r²SCAN predicts that stranskiite (CuZn<sub>2</sub>(AsO<sub>4</sub>)<sub>2</sub>) has a net moment of 0.00 μB per atom.

r²SCAN+U predicts that triclinic SnW<sub>3</sub>(PO<sub>4</sub>)<sub>6</sub> (P1) has a net moment of 0.12 μB per atom.

r²SCAN+U predicts that K2CrF6 (P63mc) has a net moment of 0.22 μB per atom.

r²SCAN+rVV10 predicts that orthorhombic potassium gadolinium mercury telluride (KGdHgTe<sub>3</sub>) (Cmcm) has a net moment of 0.00 μB per atom.